Compound  Symmetry  Case  Theory  Remark  Result
Ta2GeSeTe  P3m1  -  vdW-DF-cx  -  average DOS within approximately ±0.2 eV of the Fermi level 0.325 states/eV per atom
SnPdTi6  #147  -  PET-OMat-S (machine-learned potential)  -  V/N 17 Å^3/atom
PtLaAs  #109  -  MACE-MPA-0 (machine-learned potential)  -  ΔHf -1.3 eV atom⁻¹
GeIn4STe6  #164  (0001)-plane biaxial strain: -1%  WC  -  average DOS within approximately ±0.4 eV of the Fermi level 0.342 states/eV per atom
PtHf2Si2  #12  lattice fixed to that of Hf2NiSi2  DFT (r2SCAN)  -  Debye temperature derived from elastic moduli 320.9 K
Hg4PbS3Se2  #44  -  hybrid DFT (HSE06)  doubtful  hole effective mass mh* harmonically averaged over directions 0.237 m_e
Ag2Ta  #71  -  vdW-DF-cx  doubtful: it includes the strain energy of another functional's geometry  ΔHf 0.3 eV atom⁻¹
Mn2Co3GaS8  R-3m  -  hybrid DFT (HSE06)  not the ground state; doubtful  theoretical band gap 1.2 eV
Sr2OTe  #129  -  DFT (r2SCAN)  -  hole effective mass mh* harmonically averaged over directions 0.711 m_e; G_Hill 18.52 GPa; Young's modulus (Voigt–Reuss–Hill average) 49.14 GPa; elastic stiffness c11 72.65 GPa; elastic stiffness c12 65.67 GPa
MnFe  Pm-3m  -  PET-OMat-S (machine-learned potential)  without LO-TO splitting  highest-frequency Γ mode without LO–TO splitting 260 cm^-1
sodium bismuth sulfide (NaBiS2)  #70  -  PET-MAD-S 1.6+D3(BJ) (machine-learned potential)  -  V/N 23 Å^3/atom
M'-yttrium tantalate  -  -  DFT (PBEsol)  -  minimum optical phonon frequency ω_min at the Γ point (imaginary modes negative) 119.7 cm^-1; ⟨ε∞⟩ 4.723; static refractive index n(0) averaged over directions 2.173
In3MgSr2  #8  -  hybrid DFT (HSE06)  -  ΔHf -0.5 eV atom⁻¹
HfY3O  #221  -  AM05  -  V/N 22 Å^3/atom
CZTS (Cu2ZnSnS4)  #40  [100] axis strained by +2.4%, remaining dimensions unchanged  PET-OMat-S (machine-learned potential)  -  elastic strain energy 3.311 meV/atom; uniaxial normal stress (compression negative) 2.140 GPa
Sn2Li2La3  #71  (001)-plane biaxial strain: -2.4%  AM05  -  average DOS within approximately ±0.2 eV of the Fermi level 1.062 states/eV per atom